Calculated properties

We ran r²SCAN on HSE06 geometries on a complex of a Zn-for-Al substitution and an Al vacancy defect in w-AlN (charge -1, spin 3/2, about Cs symmetry, nucleus: Al with 4 N at 1.84 to 1.89 Å, 1.84 Å from the atom with the most spin, mean of 2 alike) and found that its aluminum-27 nuclear quadrupole coupling eQV_zz/h is -4.28 MHz and its Voronoi spin population of the atom is 0.002 electrons.